[r²SCAN+rVV10] NiF2(110), top Ni atom (originally bonded to 5 F) carrying 2 py (py = pyridine), 1.20 nm² cell (remark: a state may be metastable): q_Bader(Ni) = 1.38 e, total Bader charge on the ligands = 0.29 e, outward displacement of the Ni atom = 1.26 Å, d_min(Ni–surface) = 2.04 Å, remaining surface coordination of the Ni atom, ligands excluded = 3
[harmonic transition-state theory on RPBE//rev-vdW-DF2] reaction Al(CH3)3* → Al(CH3)2* + CH3* on Al-terminated RuAl(100) precovered with 2.5 Me-amd per nm², 1.61 nm² cell, Me-amd: N,N'-dimethylacetamidinate (remark: the layer rearranges into a higher form than its reference, and a lower one may exist; the reactant is unbound in this method, so this means little): 200 °C forward rate constant, log10(k/s⁻¹) = 4.0, 300 °C forward rate constant, log10(k/s⁻¹) = 5.6, 400 °C forward rate constant, log10(k/s⁻¹) = 6.7
[PBEsol on HSE06 geometries] cubic Y2O3 [Ia-3], Ti on Y's site, charge 0, spin 1/2, on the Y site with 6 O at a mean 2.28 Å, about S6 symmetry, nucleus: Ti with 6 O at 2.14 to 2.16 Å, part of the defect and with the most spin (remark: not checked against measurements): ⁴⁷Ti quadrupolar coupling constant = -23.9 MHz
[HSE06] indium dangling bond with two P neighbours and one O neighbour plus an added H atom, near a HfO₂/InP(001) (In-terminated) interface, bottom cation-terminated (001) InP/HfO₂ interface #2, site 1.0 Å into InP (remark: one site in one model; a lower structure may be missing; not checked against measurements): ΔE_b (positive if bound) with respect to H_i 6.1 Å deep in the InP, E_F at midgap(InP) = -0.31 eV, ΔE_b (positive if bound) with respect to H_i 6.1 Å deep in the InP, E_F = E_CBM(InP) = 0.89 eV
[B3LYP-D4/C-PCM] third transition state in the aqueous cleavage of the Si-O bond of SiF-O at a corner of the prism Si6O9, on the edge between its two triangles, whose other corners bear H (a cluster model of SiO2) by HF, 3 further explicit waters, etchant at 1 mol/L, associative path; at this point: H transfer: d(Si–O) for the bond to the leaving group = 1.888 Å, abs(ν_imag) = 508 1/cm
[HSE06] m-ZrO₂, Ti–F defect pair (Ti_Zr–Fᵢ), charge -2, spin 1/2, about C1 symmetry, nucleus: F with 3 Zr at 2.21 to 2.38 Å and 5 O at 2.30 to 2.53 Å, part of the defect, 3.26 Å from the atom with the most spin: atomic spin population (Voronoi partitioning) = 0.003 electrons, p contribution to the site's PAW-sphere spin magnetisation = 0.001 electrons
[PBEsol] α-cristobalite SiO2(101) with 4.9 single silanols per nm², band of the Si-O stretch of OH bonded to Si (mixed with the motion of the slab's own bonds; bend of OH bonded to Hf and Si; 6 modes per cell) at the reacting site after the step O-H* + Hf(OiPr)4 → O-Hf(OiPr)3* + iPrOH, 1.6 nm² cell (remark: another conformer than in r2SCAN+rVV10; the product may have lower forms): average bond length for the stretching mode = 1.626 Å
[LAK on r²SCAN geometries] Te-doped GaP (F-43m, 6.25% of P sites substituted, 1.5×10²¹ cm⁻³), non-SOC calculation, ordered array of neutral impurities, host at its undoped r2SCAN lattice constants (remark: not checked against measurements): M_rms·V_cell for dopant scattering of electrons (q = 1.15 Å⁻¹, states 0.03 eV from E_c) = 90 eV Å³
[rev-vdW-DF2//r²SCAN+rVV10] initially bare rutile TiO2(110), after replacing 2.6 O per nm² by S, reaction O(surface) + 1/2 S2(g) → S(surface) + 1/2 O2(g), 1.15 nm² cell (remark: not checked against measurements; sensitive to the slab's thickness): avg. reaction energy, zero to current coverage = 2.27 eV
[rev-vdW-DF2//r²SCAN+rVV10] 4H-SiC(11-20) with 7.5 HBr nm⁻² adsorbed on the initially clean surface, surface unit cell of 1.07 nm² (remark: r2SCAN+rVV10 missed its lab check on level shifts): vacuum-level shift ΔE_vac from the unmodified surface, with the slab-interior potential as reference = 0.25 eV
[r2SCAN] tetragonal Al₂Cu [I4/mcm], freestanding 1.12-nm-thick (101)-oriented thin film, atomic layers: 18, termination: Al on Cu (both surfaces), as-cut outer layer spacing: 0.34 Å, adsorbate: N (ordered, top surface), coverage: 4.3 atoms/nm² (remark: partly reconstructed from the ideal cut): optimized spacing between layers 1 and 2, counted from the top surface = 0.265 Å, optimized spacing between layers 2 and 3, counted from the top surface = 0.151 Å, optimized spacing between layers 3 and 4, counted from the top surface = 1.418 Å
[rev-vdW-DF2//r²SCAN+rVV10] β-Si3N4(0001) with 6.0 NH2 and 6.0 NH per nm², reaction Fe(CO)5 → Fe(CO)4* + CO (neutral ligand's displacement), 1.50 nm² cell (remark: not checked against measurements): energy barrier measured from the adsorbed state = 1.51 eV, relative energy of the transition state (zero = separated reactants) = 1.16 eV, reverse barrier height with respect to the products in their adsorbed state = 0.56 eV, overall barrier height, largest energy difference between any state and a later, higher one, counting desorption = 1.51 eV
[r2SCAN] amorphous InGaO_x (In/Ga = 1/1), In atom (with a share of the trapped electrons; neighbours O at 2.11, 2.15, 2.15, 2.26 and 2.47 Å; nearest metal Ga at 3.06 Å; 2.13 Å from the defect) at an O vacancy (charge 0; the missing O was bonded to 3 In and 1 Ga; nearest metals Ga at 1.6 Å, In at 2.1 Å, In at 2.3 Å, In at 2.6 Å and In at 3.2 Å) (remark: such values missed their lab check, which had only other elements; a learned potential made the glass): ¹¹⁵In NMR quadrupolar coupling parameter C_Q = 176 MHz, asymmetry parameter η of the electric field gradient tensor = 0.66
[rev-vdW-DF2//r²SCAN+rVV10] Si₂H₆ adsorbed on the clean m-HfO₂(001) surface, coverage 0.95 per nm², reacted: split into Si2H5 (on Hf and O) and H (on Hf), 1 Si-H bond opened (remark: not checked against measurements; the surface is metastable, as it has a lower form; other products may be lower): reactive adsorption energy from the gas (negative if exothermic) = -1.76 eV
[HSE06 on r²SCAN geometries] amorphous In-Zn oxide (In:Zn = 2:1), O atom (bonded to 4 In; 3.21 Å from the defect) at an O vacancy holding one H (charge +1; as H on metal; the missing O was bonded to 2 In and 1 Zn; nearest metals Zn at 1.8 Å, In at 2.1 Å, In at 2.6 Å, In at 3.7 Å and Zn at 3.8 Å) (remark: such values missed their lab check; a learned potential made the glass; includes a lasting rearrangement of the glass): ¹⁷O NMR quadrupolar coupling parameter C_Q = -2.89 MHz
[r²SCAN + a Boltzmann size-effect model] Lu2Ni2Al [Immm], (111) top surface, current along [1-10], single crystal with fully diffuse surfaces (remark: not checked against measurements; its bulk resistivity comes from a calculation that missed its lab check): ρ(295 K) of a square wire, w = h = 5 nm = 79.4 μΩ-cm, ρ(295 K) of a square wire, w = h = 10 nm = 54.7 μΩ-cm, ρ(295 K) of a square wire, w = h = 20 nm = 42.5 μΩ-cm
[PBEsol (partly with r²SCAN force constants) + T-matrix] β-Ga2O3 [C2/m], Na on Ga's site, octahedral Ga site, charge -2 (remark: not checked against measurements; the defect's scattering is probably a little low; a charged defect's resonance can depend on the cell's size): lowest-lying phonon scattering resonance frequency, phase-shift derived, sharp or broad = 5.1 THz
[PBEsol on HSE06 geometries] rutile SnO2 [P42/mnm], Sc on Sn's site, charge +1, spin 1, about C2v symmetry, nucleus: Sc with 6 O at 2.01 to 2.27 Å, part of the defect, 2.27 Å from the atom with the most spin (remark: transition-metal guests' couplings missed their lab check; not a gapped ground state in this method): isotropic ⁴⁵Sc hyperfine coupling constant A_iso = -6.81 MHz, b(⁴⁵Sc) (where A_∥ = a + 2b) = -0.11 MHz
[PBEsol ΔSCF on r²SCAN+rVV10 geometries] p(2×2) asymmetric-dimer reconstruction of clean Ge(100), C atom (bonded to H, C and S, and to Ge of the surface; one of 2 alike) of intact adsorbed thiophene, at a coverage of 0.78/nm² (remark: not checked against measurements): core-level C 1s binding-energy shift (relative to C bonded to H, C and S in gaseous thiophene) = -1.24 eV
[RPBE//rev-vdW-DF2] adsorbed RhCl₃ on RhAl(110) (mixed Al/Rh termination, CH₃ precoverage 7.9 nm⁻²), 1.01 nm² cell (remark: the same calculation in rev-vdW-DF2 missed its lab check on clean surfaces; an adsorbed state may be short-lived; it may split as it lands): change in adsorption energy relative to the clean surface (positive = weaker binding) = 3.70 eV
[r2SCAN] Al-site S at the coincidence interface of IrAl(110) on O-terminated α-quartz SiO₂(0001), on the highest-compression Al site, 1 solute per 1.27 nm², 10:6 surface-cell ratio, 0° in-plane rotation, SiO₂ under 1.4% and -0.6% strain (remark: not checked against measurements; an idealized interface, with no sites tried inside the SiO2; the partner has distorted; the host has moments that may be an artifact): E_seg relative to a substitutional site in bulk IrAl (negative if bound) = -0.92 eV
[r2SCAN] zirconium at the coincidence-lattice interface of ruthenium (0001) with the titanium-terminated (111) face of TiN, areal solute density 1/1.01 nm⁻², commensurate 16:13 surface cells, θ = 13.9°, ε(TiN) = 0.3%, 0.3% (remark: not checked against measurements; an idealized interface, with no sites tried inside the TiN; the conductor would break within itself first): free-surface segregation energy, solute on the TiN fracture surface, referenced to a substitutional site in bulk ruthenium (negative if bound) = 0.89 eV
[r²SCAN+rVV10//rev-vdW-DF2] the reaction Ir(hfac)(CO)2* → Ir(hfac)(CO)* + CO* on Ir(211) precovered with 4.4 Al per nm², 1.82 nm² cell, hfac: hexafluoroacetylacetonate (remark: the same calculation in rev-vdW-DF2 missed its lab check on clean surfaces' barriers; the clean surface's value is doubtful): ΔΔE_TS (covered − clean, each vs. gas phase) = -0.95 eV
[r2SCAN] H_i near the Al₂SiO₅/GaN(0001) interface, 5.1 Å into the GaN from interface 2, the N face, (000-1), of GaN against Al2SiO5, bonded to 1 N at charge +1, bonded to 3 Ga at charge -1, Fermi level at the VBM of GaN, against H2 molecules (remark: one site in one model; not checked against measurements): ΔH_f (q = +1) = -0.80 eV, ΔH_f (q = 0) = 2.91 eV, ΔH_f (q = -1) = 4.36 eV
[RPBE//rev-vdW-DF2] the reaction RuF* → Ru* + F* on Ru/Si-terminated CsCl-type RuSi(110) precovered with 4.1 F per nm², 0.97 nm² cell (remark: this method puts whole depositions too far uphill; the surface itself rearranges): reaction energy for separately adsorbed reactants and products = 0.28 eV
[ωB97M-V/SMD//B3LYP-D4] second transition state in the aqueous cleavage of the Ge-Ge bond of Ge(GeH3)(OH)2-GeH3 (a cluster model of germanium) by F⁻, no further explicit waters, etchant at 1 mol/L, associative path; at this point: Ge-Ge breaks: Wiberg bond order between the central Ge and the leaving Ge = 0.12, IAO charge on the central Ge atom = 1.36 e, IAO atomic charge on the departing Ge atom = -0.40 e
[HSE06 on r²SCAN+rVV10 geometries] terbium-doped HfO₂, monoclinic P21/c polymorph, 18.8% cation-site substitution, 4.69% of O sites vacant as compensation, zero pressure, one Hf₂₆Tb₆O₆₁ SQS (remark: not checked against measurements; 4f levels left out): computed energy band gap (counting any defect levels) = 5.4 eV
[RPBE on r²SCAN geometries] orthorhombic TiSi [Pnma], vacancy-mediated migration of Cd, Si-site substitution plus Si vacancy, b < c < a cell convention (remark: the same calculation in r2SCAN missed its lab check; an upper bound): extrinsic diffusion activation energy (fixed vacancy concentration) = 2.78 eV
[r²SCAN with HSE06 band edges + a polaron self-interaction correction] cubic Zn₇MgSe₈ [F-43m], Cu atom occupying a Zn lattice site (Cu_Zn), ordered alloy, 4b site with 4 Se nearest neighbors at an average distance of 2.47 Å, under the growth conditions most favorable for the defect, Δμ_Cu = -0.37 eV and Δμ_Zn = -1.67 eV relative to the elemental phases (remark: not checked against measurements): formation energy in the 0 charge state with the Fermi level at the valence band maximum = 0.32 eV
[r2SCAN] amorphous GaZnO_x (Ga/Zn = 2/1), O atom (bonded to 2 Ga and 1 Zn; 3.73 Å from the defect) at an O vacancy (charge +2; the missing O was bonded to 3 Ga and 1 Zn; nearest metals Ga at 2.4 Å, Ga at 2.4 Å, Ga at 2.5 Å, Zn at 2.7 Å and Zn at 3.0 Å) (remark: such values missed their lab check; a learned potential made the glass; includes a lasting rearrangement of the glass): ¹⁷O NMR quadrupolar coupling parameter C_Q = 5.37 MHz, asymmetry parameter η of the electric field gradient tensor = 0.16
[r2SCAN] cubic Sc2O3 [Ia-3], F on O's site next to N on O's site, charge -1, C1 symmetry, atom: the defect's N, with 4 Sc as neighbours: single-atom spring constant k_max along the stiffest direction with all other atoms clamped = 22.0 eV/Å², second-largest eigenvalue of the single-atom Hessian (all other atoms frozen) = 13.4 eV/Å², lowest eigenvalue of the single-atom Hessian (all other atoms frozen) = 11.4 eV/Å²
[r2SCAN] Ga at the Σ9 symmetric tilt boundary with GB plane (114) and tilt axis [1-10] in bcc Mo, solute on the Mo site 1.9 Å away from the interface plane, boundary area of 0.84 nm² per solute atom (remark: this method missed its lab check): dopant or impurity segregation energy, bulk Mo substitutional site as zero (negative if trapped) = -0.17 eV